When ordered Al0.25In0.75Br3 [#5] (biaxially strained by +1.6% in the (100) plane) is calculated with HSE06+D3, the calculated Eg^dir is 3.898 eV, the ΔE vs. the undeformed cell is 3.199 meV/atom and the mean biaxial stress (tension positive) is 0.841 GPa.
We ran HSE06 on CaIrO3-type alumina [#63] and found that its calculated Eg^dir is 6.536 eV. As measured, Al2O3 (sapphire, R-3c) has a band gap of 9.0 eV (300 K).
We ran HSE06 on Rb2KNaCu2Sb2 [#6] and found that its calculated Eg^dir is 1.834 eV.
When C4H4I2ZnN2 [#15] (lattice fixed to that of C4H4I2HgN2) is calculated with HSE06+D3(BJ), the calculated Eg^dir is 2.730 eV.